We ran HSE06 hybrid DFT on a (11-20)-oriented Co2Ag3Cu surface [P3m1, #156] (film 5.4 angstroms in thickness) and found that its theoretical band gap is 0.00 eV.
When Li2UN2 [P-3m1, #164] is calculated with HSE12s (remark: doubtful), the theoretical band gap is 1.87 eV.
We ran HSE06 hybrid DFT on a (100)-oriented Ta2Ge surface [Pnma, #62] (film 10.2 angstroms in thickness) and found that its theoretical band gap is 0.00 eV. Measurements on bulk Ta2Ge (phase not stated) find a band gap of 0 eV (a metal, no gap).
When LiCaAs [P4/nmm, #129] is calculated with HSE06 hybrid DFT, the theoretical band gap is 1.71 eV.
When Ge2SeTe [Pmc21, #26] is calculated with GW (G0W0 from r2SCAN), the theoretical band gap is 0.88 eV.
We ran HSE12s on Ti2Ni3Si4 [P-3m1, #164] and found that its theoretical band gap is 0.00 eV.
We ran HISS on Bi2Sb4S3Te6 [Cm, #8] and found that its theoretical band gap is 0.77 eV.
When InCuHfSeS2 [P21/m, #11] is calculated with HSE06 hybrid DFT, the theoretical band gap is 1.18 eV.
We ran HISS on the (100) surface of SnO2 [Pnma] (9.2 Å film) and found that its theoretical band gap is 2.66 eV. In experiments on SnO2 (P42/mnm), the band gap is 3.5 eV (n-type electrode).
When CuAu-type copper indium sulfide is calculated with B3LYP, the theoretical band gap is 1.51 eV. Experiment gives CuInS2 (I-42d) a band gap of 1.53 eV (bulk).
When Sc2Te [C2/m, #12] is calculated with HSE06 hybrid DFT, the theoretical band gap is 0.00 eV.
We ran TASK on Zr2Ta3Ir [P63/mmc, #194] and found that its theoretical band gap is 0.00 eV.